ordered Ta0.75Nb0.25N [No. 187], dilute Li solute; r²SCAN; enthalpy of solution of Li substituting for Ta: 0.65 eV; enthalpy of solution of Li substituting for Ta at the solubility limit: 2.50 eV; volume change per Li atom substituting for Ta: -2.6 Å3